Computed values

1. SnV2S6 in #12: r2SCAN+D3(BJ) density of states within about 0.4 eV of the Fermi level 0.372 states/eV per atom, spin polarisation near the Fermi level 72.80 %, largest spin moment on one atom 1.166 μB
2. NbSiSb in P4/nmm: HSE06 hybrid DFT density of states within about 0.4 eV of the Fermi level 0.150 states/eV per atom
3. FeCo2Ga4 in #139: r2SCAN meta-GGA (remark: doubtful: two programs disagree under PBEsol) density of states within about 0.4 eV of the Fermi level 0.352 states/eV per atom
4. C15 TiCo2 in #227: optB86b-vdW density of states within about 0.4 eV of the Fermi level 1.419 states/eV per atom
5. Ba7ZrCa4Au4 in #44, dopants far apart: HSE06 hybrid DFT density of states within about 0.4 eV of the Fermi level 0.820 states/eV per atom
6. Y6In2NO in #225: vdW-DF density of states within about 0.4 eV of the Fermi level 0.474 states/eV per atom
7. U3Al2Si3 in I4cm: AM05 density of states within about 0.4 eV of the Fermi level 1.786 states/eV per atom
8. MoRh3Al2 in P4/mmm, Cu substituting for Rh (13-fold site), 1 in 12: WC density of states within about 0.4 eV of the Fermi level 0.451 states/eV per atom
9. MgY2Zn3 in #164: SOGGA density of states within about 0.4 eV of the Fermi level 0.530 states/eV per atom
10. Ti3ZnN in #194, neutral N on the Zn site (NZn), supercell of 30 atoms: HSE12s density of states within about 0.4 eV of the Fermi level 0.357 states/eV per atom
11. Ca2PdCuP2 in P-6m2, Zr substituting for Ca, 1 in 18: mBEEF (remark: doubtful) density of states within about 0.4 eV of the Fermi level 0.240 states/eV per atom
12. Cu2VS4 in P-42m: DFT-LDA density of states within about 0.4 eV of the Fermi level 0.614 states/eV per atom
13. Lu5Si3 in #193, neutral Lu vacancy (VLu) (8-fold site), supercell of 32 atoms: HSE06 hybrid DFT density of states within about 0.4 eV of the Fermi level 0.313 states/eV per atom
14. Pd2AgSn4 in #166, Sn-site Sb (SbSn) (10-fold site), sublattice concentration 1/16: HSE06 hybrid DFT density of states within about 0.4 eV of the Fermi level 0.326 states/eV per atom
15. LaPt3Sb in #107, neutral interstitial Sb (Sb_i), supercell of 25 atoms: r2SCAN+SOC density of states within about 0.4 eV of the Fermi level 0.449 states/eV per atom
16. 4Hb-TaSe2 in P63/mmc, Si substituting for Se (site 1 of 2), 1 in 24: HSE06 hybrid DFT density of states within about 0.4 eV of the Fermi level 0.432 states/eV per atom
17. In5AlN4As2 in #156, neutral N vacancy (VN) (site 1 of 4), supercell of 36 atoms: WC density of states within about 0.4 eV of the Fermi level 0.216 states/eV per atom
18. Sc2Zr2Se3S3 in #6: HISS density of states within about 0.4 eV of the Fermi level 0.203 states/eV per atom, energy of mixing from ScZrSe3 and ScZrS3 in the P-6c2 structure 3.763 meV/atom
19. Y5Ag2In in #140: HSE06 hybrid DFT density of states within about 0.4 eV of the Fermi level 0.916 states/eV per atom
20. Ti3ZnAl in C2/c: r2SCAN meta-GGA density of states within about 0.4 eV of the Fermi level 0.890 states/eV per atom
21. ZrNbB2 in #5: GGA-PBEsol density of states within about 0.4 eV of the Fermi level 0.438 states/eV per atom
22. VIr2Al8 in Immm, Ge substituting for Al (next to 7 Al, 3 Ir and 1 V), 1 in 32: HSE06 hybrid DFT density of states within about 0.4 eV of the Fermi level 0.109 states/eV per atom
23. 5H-CaAlSi in #187, Si-site As (AsSi) (site 3 of 3), sublattice concentration 1/20: r2SCAN meta-GGA density of states within about 0.4 eV of the Fermi level 0.310 states/eV per atom
24. TiNbMoCo in F-43m: GGA-PBEsol density of states within about 0.4 eV of the Fermi level 0.730 states/eV per atom, largest spin moment on one atom 0.000 μB
25. La3BiTe2 in #12: r2SCAN meta-GGA density of states within about 0.4 eV of the Fermi level 0.593 states/eV per atom, shear modulus (Hill average) 28.10 GPa, Young's modulus (Hill average) 72.07 GPa, Poisson's ratio (Hill average) 0.282, longitudinal speed of sound in a polycrystal 3.655 km/s, transverse speed of sound in a polycrystal 2.013 km/s
26. La2Ru3Ni in R-3m, Hf substituting for La, 1 in 8: GGA-PBEsol density of states within about 0.4 eV of the Fermi level 0.947 states/eV per atom
27. Ru2PtCuAl2 in #65, neutral Ru on the Cu site (RuCu), supercell of 24 atoms: GGA-PBEsol density of states within about 0.4 eV of the Fermi level 0.763 states/eV per atom
28. Sc4GeBiTe2 in #10: r2SCAN+SOC density of states within about 0.4 eV of the Fermi level 0.380 states/eV per atom
29. In2AlAs3 in P-3m1: mBEEF (remark: doubtful) density of states within about 0.4 eV of the Fermi level 0.428 states/eV per atom
30. Fe2Co2Ni5Au3 in #8: HSE06 hybrid DFT density of states within about 0.4 eV of the Fermi level 0.295 states/eV per atom, spin polarisation near the Fermi level -30.42 %, largest spin moment on one atom 3.458 μB
31. PdAgF6 in P-1, Cl substituting for F (site 1 of 6), 1 in 36: r2SCAN+rVV10 (remark: doubtful: the average over energy may be far from the value at the Fermi level itself, and can even change the other way) density of states within about 0.4 eV of the Fermi level 0.477 states/eV per atom
32. HfTaNb in #156, neutral Hf on the Nb site (HfNb), supercell of 27 atoms: r2SCAN meta-GGA density of states within about 0.4 eV of the Fermi level 1.179 states/eV per atom